v2-sregTM run on YInO3 in P63cm, P substituting for O (site 3 of 4), 1 in 18 finished: total magnetic moment per cell = 1.061 μB, maximum site-projected spin moment = 0.312 μB
DFT-r2SCAN run on YMoN3 in C2/c, tantalum-for-molybdenum substitution (TaMo), 1 out of 8 finished: total magnetic moment per cell = 1 μB, maximum site-projected spin moment = 0.534 μB
MVS run on α-NiMoO4 in C2/m, magnesium-for-nickel substitution (MgNi) (site 1 of 2), 1 out of 4 finished: total magnetic moment per cell = 5.998 μB, maximum site-projected spin moment = 1.664 μB
r2SCAN+rVV10 run on MgZn2O3 in Amm2, Cu substituting for Zn (site 3 of 4), 1 in 8 finished: total magnetic moment per cell = 1 μB, maximum site-projected spin moment = 0.665 μB